Computed values

formula; system; functional; remark; result
NF3 adsorbed on the bare (111) facet of Ir; coverage 0.98 × 10¹⁴ cm⁻², molecular state; r2SCAN+rVV10; at best metastable, as a reacted form is lower in r2SCAN+rVV10; "total Bader charge summed over the adsorbate atoms, net of nuclear charge -0.11 e; work function shift upon adsorption -0.30 eV"
SiBr2Cl adsorbed on the Si-terminated (10-11) surface of hexagonal MoSi2; -; rev-vdW-DF2; the surface itself rearranges; "q_Bader(ads) -0.42 e; work function change upon adsorption at one adsorbate per 1.07 nm² -0.19 eV; highest harmonic wavenumber of the adsorbate 506 1/cm"
NH2 adsorbed on Co/Si-terminated CoSi2(110); -; rev-vdW-DF2; -; "q_Bader(ads) -0.76 e; work function change upon adsorption at one adsorbate per 1.21 nm² -0.47 eV; highest harmonic wavenumber of the adsorbate 3392 1/cm"
Sb(SiMe3)3 adsorbed on hydroxylated α-Al2O3(0001), with 15.3 bridging OH per nm²; coverage 0.73 × 10¹⁴ cm⁻², molecular state; r2SCAN+rVV10; -; "total Bader charge summed over the adsorbate atoms, net of nuclear charge 0.08 e; change in vacuum level on adsorption -0.14 eV"
InMe3 adsorbed on hydroxylated wurtzite ZnO(0001), with 5.6 bridging OH per nm²; coverage 0.92 × 10¹⁴ cm⁻², molecular state; r2SCAN+rVV10; "the slab has an unscreened polarization field; at best metastable, as a reacted form is lower in r2SCAN+rVV10; a bond of the surface opens"; "total Bader charge summed over the adsorbate atoms, net of nuclear charge -0.08 e; change in vacuum level on adsorption 1.37 eV"
SiBr4 adsorbed on bare NiSi(010), in the setting Pnma, whose b is the shortest axis; coverage 0.89 per nm², intact; r2SCAN+rVV10; "the thin slab distorts; the surface is metastable, as it has a lower form; at best metastable, as a reacted form is lower in r2SCAN+rVV10"; "total Bader charge summed over the adsorbate atoms, net of nuclear charge -0.01 e; work function shift upon adsorption -0.62 eV"
adsorbed CH2 on CoSi(100) (mixed Co/Si termination, SiCl precoverage 9.4 nm⁻²); surface cell area 1.17 nm²; rev-vdW-DF2; the layer rearranges into a higher form than its reference, and a lower one may exist; "q_Bader(ads) -0.83 e; adsorbate-induced work function change 0.09 eV; highest harmonic wavenumber of the adsorbate 3088 1/cm"
HfI4 adsorption on Si(100)-2×1 with a single H on each atom of every dimer; coverage 0.85 × 10¹⁴ cm⁻², molecular state; r2SCAN+rVV10; -; "total Bader charge summed over the adsorbate atoms, net of nuclear charge 0.02 e; change in vacuum level on adsorption 0.05 eV"